- beta-silicon nitride, silver incorporated on the silicon sublattice, charge state +1, S = 2, approximately Cs symmetry: HSE06 hybrid DFT (remark: the ground state is unsure) net spin on all the Ag atoms 0.62 electrons, net spin on all the N atoms 3.34 electrons, net spin on all the Si atoms 0.04 electrons
- wurtzite ZnO [P63mc], Ag on Zn's site next to N on O's site, charge -1, spin 1/2, about C3v symmetry: PBEsol on HSE06 geometries net spin on all the Ag atoms 0.26 electrons, net spin on all the N atoms 0.46 electrons, net spin on all the O atoms 0.20 electrons, net spin on all the Zn atoms 0.08 electrons